First-principles data

crystal  system  theory  remark  ΔEB(O 1s, initial state) with respect to the pristine-film O average [eV]  O 1s BE shift (initial state only, same atom, defective minus pristine) [eV]
amorphous 2:3:1 indium-gallium-zinc oxide  O atom (bonded to 1 Ga and 2 Zn; 1.84 Å from the defect) at interstitial H (charge -1; as a hydroxyl; nearest metals Ga at 2.3 Å, In at 2.8 Å, In at 2.8 Å, In at 2.9 Å and Ga at 2.9 Å)  r2SCAN  not checked against measurements; a learned potential made the glass; metals trap two of the electrons, and in HSE06 such forms are almost never as stable as charge +1; includes a lasting rearrangement of the glass; without the cell's charged background, about 0.2 eV higher per unit of positive charge; with the core hole its sign may differ  0.12  0.18
Ga-Zn-O in the amorphous phase (Ga:Zn at. ratio 5:1)  O atom (bonded to 3 Ga and 1 Zn; 3.19 Å from the defect) at interstitial H (charge -1; as H on metal; nearest metals Ga at 1.6 Å, Ga at 2.3 Å, Ga at 2.6 Å, Ga at 3.0 Å and Ga at 3.2 Å)  r2SCAN  not checked against measurements; a learned potential made the glass; usually not the lowest form at this charge; without the cell's charged background, about 0.2 eV higher per unit of positive charge; with the core hole its sign may differ  -0.04  0.08